Simulation summary

crystal  system  method  remark  emission FWHM at 0 K for electron capture in charge state -1 [eV]
baddeleyite-type hafnium oxide  mercury replacing hafnium (Hg_Hf), net spin 1 μB at charge -1 and 0 μB at charge -2  HISS  such values missed their lab check  0.50